Simulation summary

With DFT (LDA), we obtain for CaCuP (P63/mmc) (remark: doubtful: the average over energy may be far from the value at the Fermi level itself, and can even change the other way) a DOS within ~0.4 eV of EF of 0.210 states/eV per atom.
With DFT (r2SCAN), we obtain for Be2YNbSi2 (P-3m1, #164) (+2% biaxial strain in the (0001) plane, indexed on the ordered cell) a DOS within ~0.4 eV of EF of 0.243 states/eV per atom.
With SCAN, we obtain for Sn_Si in Co3NiSi8 (Pm-3m, #221) (1 out of 16) a DOS within ~0.4 eV of EF of 0.238 states/eV per atom.
With AM05, we obtain for WTiO4 (Pmmm, #47) a DOS within ~0.4 eV of EF of 0.466 states/eV per atom.
With optB86b-vdW, we obtain for P_As^× (site 8 of 8) in As4P (Cm, #8) (30-site supercell) a DOS within ~0.4 eV of EF of 0.139 states/eV per atom.
With DFT-PBEsol, we obtain for Co_Si^× (next to 4 Ni) in CoNiSi4 (R-3m, #166) (48-site supercell) a DOS within ~0.4 eV of EF of 0.316 states/eV per atom, a spin polarization near the Fermi level of -11.66 %, a net spin magnetization integrated over the cell of 1.648 μB and a maximum spin magnetic moment on a single atom of 1.163 μB.
With WC, we obtain for KAu4Ge2 (I4/mcm, #140) (remark: doubtful) a DOS within ~0.4 eV of EF of 0.319 states/eV per atom.
With LAK, we obtain for Pt_Al^× in Mo6PtAl (Pm-3, #200) (32-site supercell) a DOS within ~0.4 eV of EF of 0.706 states/eV per atom.
With DFT (r2SCAN), we obtain for O_N in TiN (doped with 12.5% oxygen) a DOS within ~0.4 eV of EF of 0.378 states/eV per atom.
Calculations on Pb_Bi (site 1 of 2) in Bi3Se4 (R-3m, #166) (1 out of 12) with PBE+D3 (remark: doubtful) yield a DOS within ~0.4 eV of EF of 0.296 states/eV per atom.
With DFT-PBEsol, we obtain for Hg_Al (site 2 of 2) in D022 TiAl3 (I4/mmm, #139) (1 out of 27) a DOS within ~0.4 eV of EF of 0.476 states/eV per atom.
Calculations on ordered Hf0.25Zr0.75Mn2 (P3m1, #156) with DFT-PBEsol yield a DOS within ~0.4 eV of EF of 1.282 states/eV per atom, a spin polarization near the Fermi level of 12.12 % and a maximum spin magnetic moment on a single atom of 0.826 μB.
Calculations on Pd_i^× in ordered Zr0.5Ti0.5PdSi2 (Pm, #6) (32-site supercell) with DFT (r2SCAN) (remark: doubtful: the cell, or its vacuum, may be too small for this result) yield a DOS within ~0.4 eV of EF of 0.438 states/eV per atom.
With PBE+D3(BJ), we obtain for Sb substituting for Ge (next to 1 Ge and 3 Sn) in SnGe3 (P3m1) (1 in 27) a DOS within ~0.4 eV of EF of 0.151 states/eV per atom.
With MS2, we obtain for Hf_Ti (next to 6 Si, 2 Ti and 4 W) in ordered TiW0.5Mo0.5Si2 (Pmm2, #25) (1 out of 8) a DOS within ~0.4 eV of EF of 0.409 states/eV per atom.
With GFN1-xTB (tight binding), we obtain for v_C^× (site 5 of 6) in ordered Sn0.5Si3.5GeC3 (Pm, #6) (32-site supercell) a DOS within ~0.4 eV of EF of 0.109 states/eV per atom.